First-principles data

Compound  Space group  Case  Functional  Remark  Result  observed
MoMn2Al  Fm-3m  (110) surface, 8.2 Å film  r²SCAN  doubtful  density of electronic states g(E) within roughly 0.2 eV on either side of the Fermi level 0.512 states/eV per atom; spin polarization P close to the Fermi level 25.15 %; max. atomic spin moment ms 3.888 Bohr magnetons  -
SrSiO3  Pm-3m  Ge substituting for Si, 1 in 8  SG4  -  energy of substitution 2.82 eV  -
monoclinic Bi2Te2Se  P2_1/m  (010) face, d_slab = 4.3 Å  r²SCAN  -  calculated direct band gap 0.923 eV  Bi2Te2Se (R-3m): band gap 0.3 eV (n-type)
monoclinic AgZnHgGaS2Se2  Cm  -  SevenNet-0 (machine-learned potential)  -  bulk modulus K 46 GPa  -
tetragonal La5Se4S  I4/mmm  -  HISS  -  calculated energy gap 0.00 eV  -
cubic VIrAl2  Fm-3m  -  PBEsol+SOC  -  magnetization M 0.65 Bohr magnetons per atom  -
orthorhombic CsNa2F3  Immm  Br_F defect (6-fold site), substitution level 1/15  SevenNet-0 (machine-learned potential)  doubtful  energy of substitution 2.30 eV  -
monoclinic Sr5N2Se2  C2/m  -  r²SCAN  -  mean atomic volume 26.6 A^3/atom  -